## aqueous [VO2Cl(OH)]⁻ ion, tetrahedral, singlet
ωB97M-V/SMD//B3LYP-D4 with no outer waters results
V–Cl Wiberg bond index: 0.66
lowest V–oxo Wiberg bond index: 1.74
largest Wiberg bond order between V and an oxo ligand: 1.75
Wiberg index for the vanadium–hydroxide bond: 0.83